r2SCAN predicts that the (11-20) surface of InAlAsSb (P3m1) (8.6 Å film) has an electron affinity χ of 3.81 eV.

PBEsol predicts that a neutral Sn-on-Cd antisite in CdSn2Te3 (P-3m1) (24-atom cell, from the pure elements) (remark: doubtful) has a formation energy E_f of -0.19 eV.